Computed values

Compound & Symmetry & System & Theory & Calculated band gap [eV] & experiment \\
\hline
zinc-blende aluminium nitride & - & at 3 GPa & LAK & 4.38 & AlN (zincblende, F-43m) at ambient pressure: band gap 5.34 eV \\
Hf3S & P6_322, No. 182 & - & WC & 0.00 & - \\